First-principles data

HSE06 with r2SCAN's spin-orbit shift predicts that WTeS/HfSe2 bilayer has a computed energy gap of the bottom layer of 1.13 eV and a computed energy gap of the top layer of 1.65 eV.
HSE06 with r2SCAN's spin-orbit shift gives SnSb2Te4/SnS bilayer a computed energy gap of the bottom layer of 2.13 eV and a computed energy gap of the top layer of 0.585 eV.
HSE06 with r2SCAN's spin-orbit shift predicts that ScOBr/CdI2 bilayer has a computed energy gap of the bottom layer of 3.12 eV and a computed energy gap of the top layer of 4.83 eV.
HSE06 with r2SCAN's spin-orbit shift predicts that MgI2/PbI2 bilayer has a computed energy gap of the bottom layer of 2.54 eV and a computed energy gap of the top layer of 4.25 eV.
HSE06 with r2SCAN's spin-orbit shift predicts that WTeSe/Mo0.75W0.25Se2 bilayer has a computed energy gap of the bottom layer of 1.78 eV and a computed energy gap of the top layer of 1.49 eV.
HSE06 with r2SCAN's spin-orbit shift predicts that PtSTe/MoSeS bilayer has a computed energy gap of the bottom layer of 1.94 eV and a computed energy gap of the top layer of 1.23 eV.
HSE06 with r2SCAN's spin-orbit shift gives GaGeTe on SnSe a computed energy gap of the bottom layer of 1.51 eV and a computed energy gap of the top layer of 1.58 eV.
HSE06 with r2SCAN's spin-orbit shift predicts that ScOBr/PtTeS bilayer has a computed energy gap of the bottom layer of 1.23 eV and a computed energy gap of the top layer of 4.83 eV.
HSE06 with r2SCAN's spin-orbit shift predicts that MgCl2/HfS2 bilayer has a computed energy gap of the bottom layer of 2.01 eV and a computed energy gap of the top layer of 7.44 eV.
HSE06 with r2SCAN's spin-orbit shift gives MoSTe/Mo0.25W0.75S2 bilayer a computed energy gap of the bottom layer of 2.05 eV and a computed energy gap of the top layer of 1.49 eV.
HSE06 with r2SCAN's spin-orbit shift predicts that PtTeS/GaGeTe bilayer (remark: unreliable, as it has next to no gap) has a computed energy gap of the bottom layer of 1.58 eV and a computed energy gap of the top layer of 1.23 eV.
HSE06 with r2SCAN's spin-orbit shift predicts that SnS2 on MgAl2S4 has a computed energy gap of the bottom layer of 3.02 eV and a computed energy gap of the top layer of 2.46 eV.
HSE06 with r2SCAN's spin-orbit shift gives LaOI on CdI2 a computed energy gap of the bottom layer of 3.12 eV and a computed energy gap of the top layer of 4.50 eV.
HSE06 with r2SCAN's spin-orbit shift predicts that GeH/ZrNCl bilayer has a computed energy gap of the bottom layer of 2.88 eV and a computed energy gap of the top layer of 1.95 eV.
HSE06 with r2SCAN's spin-orbit shift gives Mo0.75W0.25Se2 on ZrSe2 a computed energy gap of the bottom layer of 1.08 eV and a computed energy gap of the top layer of 1.78 eV.
HSE06 with r2SCAN's spin-orbit shift predicts that PtSSe on WSe2 has a computed energy gap of the bottom layer of 1.72 eV and a computed energy gap of the top layer of 2.11 eV.
HSE06 with r2SCAN's spin-orbit shift predicts that MoTe2/ZnPS3 bilayer has a computed energy gap of the bottom layer of 3.43 eV and a computed energy gap of the top layer of 1.37 eV.
HSE06 with r2SCAN's spin-orbit shift gives ZrS2 on MoTeSe a computed energy gap of the bottom layer of 1.59 eV and a computed energy gap of the top layer of 1.98 eV.
HSE06 with r2SCAN's spin-orbit shift gives CdPSe3/PtSSe bilayer a computed energy gap of the bottom layer of 2.11 eV and a computed energy gap of the top layer of 2.37 eV.
HSE06 with r2SCAN's spin-orbit shift gives WTeS on Mo0.5W0.5S2 a computed energy gap of the bottom layer of 2.05 eV and a computed energy gap of the top layer of 1.65 eV.
HSE06 with r2SCAN's spin-orbit shift predicts that GaS/WSeS bilayer has a computed energy gap of the bottom layer of 1.90 eV and a computed energy gap of the top layer of 3.30 eV.
HSE06 with r2SCAN's spin-orbit shift predicts that PtTeS on PdS2 has a computed energy gap of the bottom layer of 2.21 eV and a computed energy gap of the top layer of 1.23 eV.
HSE06 with r2SCAN's spin-orbit shift gives PtSSe/GaSe bilayer a computed energy gap of the bottom layer of 2.98 eV and a computed energy gap of the top layer of 2.11 eV.
HSE06 with r2SCAN's spin-orbit shift gives WSi2N4 on MoTeSe a computed energy gap of the bottom layer of 1.59 eV and a computed energy gap of the top layer of 2.73 eV.